Simulation summary

DFT (r2SCAN) run on gadolinium pyrosilicate [P41212] finished: electron occupation of the 2p subshell per oxygen atom = 5.0, occupied O 2p band center relative to the valence band maximum = -2.22 eV
DFT (r2SCAN) run on ScNb3Mn8 [Cm] finished: electron occupation of the 3d subshell per scandium atom = 1.9, DOS-weighted average of E − EF over occupied Sc 3d states = -1.73 eV, electron occupation of the 4d subshell per niobium atom = 4.4, DOS-weighted average of E − EF over occupied Nb 4d states = -1.88 eV, electron occupation of the 3d subshell per manganese atom = 5.7, DOS-weighted average of E − EF over occupied Mn 3d states = -2.85 eV
DFT (r2SCAN) run on La2Ni3Sn5 [Ibam] finished: electron occupation of the 5s subshell per tin atom = 1.4, DOS-weighted average of E − EF over occupied Sn 5s states = -7.80 eV, electron occupation of the 5p subshell per tin atom = 2.7, DOS-weighted average of E − EF over occupied Sn 5p states = -3.21 eV
DFT (r2SCAN) run on La2Zn3InGa4 [P-4m2] finished: electron occupation of the 4p subshell per gallium atom = 2.6, DOS-weighted average of E − EF over occupied Ga 4p states = -2.86 eV
DFT (r2SCAN) run on LiEuLuSe3 [C2/m] finished: electron occupation of the 4p subshell per selenium atom = 4.8, DOS-weighted average of E − EF over occupied Se 4p states = -3.74 eV
DFT (r2SCAN) run on AgAl2 [P-3m1] finished: electron occupation of the 4d subshell per silver atom = 9.7, DOS-weighted average of E − EF over occupied Ag 4d states = -5.81 eV, electron occupation of the 3p subshell per aluminum atom = 2.2, DOS-weighted average of E − EF over occupied Al 3p states = -4.28 eV
DFT (r2SCAN) run on NiRh6Pt [C2/m] finished: electron occupation of the 3d subshell per nickel atom = 8.7, DOS-weighted average of E − EF over occupied Ni 3d states = -2.18 eV, electron occupation of the 4d subshell per rhodium atom = 8.2, DOS-weighted average of E − EF over occupied Rh 4d states = -3.04 eV, electron occupation of the 5d subshell per platinum atom = 8.8, DOS-weighted average of E − EF over occupied Pt 5d states = -4.03 eV
DFT (r2SCAN) run on Mo3PtGaN [P213] finished: electron occupation of the 4p subshell per gallium atom = 2.4, DOS-weighted average of E − EF over occupied Ga 4p states = -4.14 eV, electron occupation of the 2p subshell per nitrogen atom = 4.0, DOS-weighted average of E − EF over occupied N 2p states = -6.40 eV
DFT (r2SCAN) run on Y2Cu2Zn15 [R-3m] finished: electron occupation of the 4d subshell per yttrium atom = 3.0, DOS-weighted average of E − EF over occupied Y 4d states = -2.05 eV, electron occupation of the 3d subshell per copper atom = 9.8, DOS-weighted average of E − EF over occupied Cu 3d states = -2.99 eV, electron occupation of the 3d subshell per zinc atom = 10, DOS-weighted average of E − EF over occupied Zn 3d states = -7.71 eV
DFT (r2SCAN) run on NbRh2Pt [P4/mmm] finished: electron occupation of the 4d subshell per niobium atom = 4.0, DOS-weighted average of E − EF over occupied Nb 4d states = -3.60 eV, electron occupation of the 4d subshell per rhodium atom = 8.2, DOS-weighted average of E − EF over occupied Rh 4d states = -3.08 eV, electron occupation of the 5d subshell per platinum atom = 8.8, DOS-weighted average of E − EF over occupied Pt 5d states = -4.24 eV
DFT (r2SCAN) run on CoPd2Pt6 [P-6m2] finished: electron occupation of the 3d subshell per cobalt atom = 7.6, DOS-weighted average of E − EF over occupied Co 3d states = -3.05 eV, electron occupation of the 4d subshell per palladium atom = 9.3, DOS-weighted average of E − EF over occupied Pd 4d states = -2.60 eV, electron occupation of the 5d subshell per platinum atom = 8.9, DOS-weighted average of E − EF over occupied Pt 5d states = -3.40 eV
DFT (r2SCAN) run on BaSrAuGe2Si [Fmmm] finished: electron occupation of the 5p subshell per barium atom = 6.0, DOS-weighted average of E − EF over occupied Ba 5p states = -13.77 eV, electron occupation of the 5d subshell per gold atom = 9.7, DOS-weighted average of E − EF over occupied Au 5d states = -5.22 eV, electron occupation of the 4s subshell per germanium atom = 1.5, DOS-weighted average of E − EF over occupied Ge 4s states = -8.97 eV
DFT (r2SCAN) run on LaAg9Zn3 [C2/m] finished: electron occupation of the 3d subshell per zinc atom = 10, DOS-weighted average of E − EF over occupied Zn 3d states = -7.62 eV
DFT (r2SCAN) run on CdPa4O10 [I4/m] finished: electron occupation of the 2p subshell per oxygen atom = 4.7, DOS-weighted average of E − EF over occupied O 2p states = -5.67 eV
r2SCAN+rVV10 run on La4AuAsSe2 [P2/m] finished: electron occupation of the 4s subshell per arsenic atom = 1.5, DOS-weighted average of E − EF over occupied As 4s states = -10.40 eV, electron occupation of the 4p subshell per arsenic atom = 3.8, DOS-weighted average of E − EF over occupied As 4p states = -2.40 eV, electron occupation of the 4p subshell per selenium atom = 4.5, DOS-weighted average of E − EF over occupied Se 4p states = -4.07 eV
DFT (r2SCAN) run on Ag2Ga4Al3 [P-1] finished: electron occupation of the 4d subshell per silver atom = 9.7, DOS-weighted average of E − EF over occupied Ag 4d states = -5.72 eV, electron occupation of the 4s subshell per gallium atom = 1.2, DOS-weighted average of E − EF over occupied Ga 4s states = -6.08 eV, electron occupation of the 4p subshell per gallium atom = 2.1, DOS-weighted average of E − EF over occupied Ga 4p states = -4.12 eV